Calculations on a freestanding sheet of TiGeTe4 (Cmc2_1, No. 36) (1 ML) with r²SCAN+D3(BJ) yield a calculated E_gap of 0.66 eV.

Calculations on a slab model of the (001) surface of Ag4Cu (film thickness ca. 11 Å, Miller indices {103} referred to the underlying tetragonal lattice) with HISS yield a calculated E_gap of 0.00 eV.

Calculations on RuSe2 (Pa-3) with GGA-PBEsol yield a calculated E_gap of 0.16 eV. Experimentally, it has a band gap of 0.9 eV.

With HSE06 hybrid DFT, we obtain for TiCu4Al (Cmmm, No. 65) a calculated E_gap of 0.00 eV.

Calculations on In3GaP2Sb2 (Amm2) with HSE06 hybrid DFT yield a calculated E_gap of 0.25 eV.

With r2SCAN meta-GGA, we obtain for In2Ga2S3Se3 (C2) a calculated E_gap of 0.24 eV.

With HSE06 hybrid DFT, we obtain for AuSn5Sb4 (100) (I4/mmm, No. 139) (film thickness 6.4 Å) a calculated E_gap of 0.00 eV.

Calculations on Pt2B (10-11) (P6_3/mmc, No. 194) (film thickness 7.3 Å) with HSE06 hybrid DFT yield a calculated E_gap of 0.00 eV.

With r²SCAN+D3(BJ)-ATM, we obtain for Na2PtS2 (010) (Immm, No. 71) (film thickness 13.2 Å) a calculated E_gap of 0.72 eV.

Calculations on the (110) surface of CdAs2 (Pna21) (9.9 Å film) with r2SCAN meta-GGA yield a calculated E_gap of 1.22 eV. Measurements on bulk CdAs2 (I4122) find a band gap of 1.0 eV (approximate value, crystalline).

With GGA-PBEsol, we obtain for Ga4Al2PBi2Sb3 (P1, No. 1) a calculated E_gap of 0.00 eV.

With r2SCAN meta-GGA, we obtain for VRh8 (100) (I4/mmm, No. 139) (film thickness 8.0 Å) a calculated E_gap of 0.00 eV.

With HSE12, we obtain for a slab model of the (110) surface of Cs2In2As2S (roughly 12 angstroms thick, using the ordered phase's crystallographic axes, outermost cesium atoms replaced by thallium) a calculated E_gap of 2.19 eV.

With HSE06 hybrid DFT, we obtain for ZrNbW2N4 (11-20) (P-6m2, No. 187) (film thickness 4.4 Å) a calculated E_gap of 0.00 eV.

With HSE06 hybrid DFT, we obtain for CaNi2P4 (100) (Fddd, No. 70) (film thickness 6.4 Å) a calculated E_gap of 0.00 eV.

Calculations on Hf3Co2Cu2Au (Ama2, No. 40) with TM yield a calculated E_gap of 0.00 eV.